| compound | case | method | remark | reaction energy to the adsorbed products, relative to the separated reactants [eV] |
|---|---|---|---|---|
| amorphous HfO$_{2}$ surface with an OH density of 6.7 nm⁻² | reaction HfCl4 → HfCl3* + Cl* at a full inhibitor layer of benzoic acid (bound by PhCOOH + OH* → C7H5O2* + H2O; 5.0 per nm²), 1.19 nm² supercell | HSE06-D3(BJ)//r²SCAN+rVV10 | not checked against measurements; one patch of a glass that a learned potential made | 1.83 |